the InP(110)-supported Bi_5 cluster (bare support) (most favorable adsorption geometry found, cluster unreacted with the surface) was studied in PBEsol (remark: the same calculation in r2SCAN+rVV10 missed its lab check; may include a change of the surface itself), where its energy released per atom when isolated adatoms aggregate into the cluster (positive if exothermic) equals 0.69 eV, its ΔE for detaching one adatom to infinite separation on the surface equals 0.39 eV, its per-atom atomization energy of the supported cluster, to free atoms and the bare surface equals 2.83 eV and its E_frag (3 + 2 atoms, fragments adsorbed) equals 1.31 eV.
Within rev-vdW-DF2, Al(CH3CH(CH2)CH3)2Cl on the Al termination of NiAl(100) is found to have an adsorption zero-point energy difference, adsorbed minus free state of -0.08 eV, a net QTAIM charge on the adsorbate of -0.58 e, a ΔΦ_ads at an area of 1.49 nm² per adsorbate of -0.20 eV and a harmonic ν_max of the adsorbate of 2995 1/cm.
the reaction Rh(acac)(CO)2* → Rh(CO)2* + acac* on Rh(211) precovered with 1.7 acac per nm² (1.78 nm² cell, acac: acetylacetonate) was studied in rev-vdW-DF2, where its length of the breaking Rh-O bond in the transition state equals 2.88 Å, its modulus of the imaginary harmonic frequency of the transition structure on a rigid slab equals 49 1/cm, its q_Bader(ads) at the TS equals -0.96 e and its ZPE correction to the forward barrier equals -0.10 eV.
Within PBEsol, a Co-for-C substitution (Co_C) in 3C-silicon carbide (spin-1/2 defect with net charge +2, off-site Co in a vacancy-interstitial-type geometry) (remark: from a small supercell, whose images affect the defect strongly; the force constants are rough; sensitive to a small gap between the defect's levels) is found to have a Co–C bond-stretching force constant k (2 closest C among the neighbours of Co and of its original site) of 6.6 eV/Å², a k_stretch(Co–C) for the 3rd closest C to Co among those adjacent to it or to its initial site of 6.5 eV/Å², a Co–Si bond-stretching force constant k (3 closest Si among the neighbours of Co and of its original site) of 9.0 eV/Å², a longitudinal spring constant between cobalt and its 4th nearest silicon atom among the neighbors of its relaxed and initial positions of 3.7 eV/Å², a longitudinal spring constant between cobalt and its 5th through 6th nearest silicon atoms among the neighbors of its relaxed and initial positions of 2.8 eV/Å² and a longitudinal spring constant between cobalt and its 7th nearest silicon atom among the neighbors of its relaxed and initial positions of -0.2 eV/Å².
Within transition-state theory on HSE06-D3(BJ)//r2SCAN+rVV10 with a CCSD(T) cluster correction, the etch step (*O)3Si(OH) + HF(g) + H2O(g) → (*O)2SiF(OH) + *OH + H2O(g) (HF breaking the Si-O back bond, with H2O as the proton's relay) on (10-10) α-quartz SiO2 bearing 7.6 vicinal OH groups per nm² (1.31 nm² supercell) (remark: r2SCAN+rVV10 missed its lab check on barriers; a higher saddle may lie on the way) is found to have a log base 10 of the per-second reaction rate constant of the adsorbed species at 25 °C of -23.6, a log base 10 of the per-second reaction rate constant of the adsorbed species at 250 °C of -8.2 and a log base 10 of the per-second reaction rate constant of the adsorbed species at 600 °C of -0.1.
HCOOH* → HCOO* + H* on Mo(110) precovered with 2.9 (CH3)3CN/nm² (1.75 nm² surface supercell) was studied in optB88-vdW//rev-vdW-DF2 (remark: the same calculation in rev-vdW-DF2 missed its lab check on clean surfaces' barriers; the clean surface's cell may differ in width), where its ΔEa,app (covered − clean), with gas-phase reference states equals 0.20 eV.
Within HSE06, a Se-for-As substitution complexed with a Cu-for-Ga substitution (Se_As–Cu_Ga) in zinc-blende gallium(III) arsenide (space group No. 216) (lowest-energy structure taken separately for each charge) is found to have a (0/-1) charge transition level above the VBM at -1.5% hydrostatic volume change of 0.242 eV, a (0/-1) charge transition level above the VBM at +1.5% hydrostatic volume change of 0.246 eV, a charge transition level ε(0/-1) relative to the VBM at -2% biaxial strain in the (001) plane, most favorable defect orientation of 0.234 eV, a charge transition level ε(0/-1) relative to the VBM at +2% biaxial strain in the (001) plane, most favorable defect orientation of 0.179 eV, a CTL (0/-1) from the valence band edge at -1% strain, [110] uniaxial loading, most favourable orientation of 0.232 eV and a CTL (0/-1) from the valence band edge at +1% strain, [110] uniaxial loading, most favourable orientation of 0.236 eV.
An O atom (bonded to 2 In and 1 Ga; 3.32 Å from the defect) at an O vacancy holding one H (charge +1; as H on metal; the missing O was bonded to 2 Ga and 1 Zn; nearest metals Ga at 1.7 Å, Zn at 2.1 Å, Ga at 2.8 Å, Zn at 2.9 Å and In at 3.4 Å) in In-Ga-Zn oxide (amorphous, 2:1:2 metal atomic ratio) was studied in HSE06 on r2SCAN geometries (remark: such values missed their lab check; a learned potential made the glass; includes a lasting rearrangement of the glass), where its ¹⁷O quadrupolar coupling constant C_Q equals 6.87 MHz.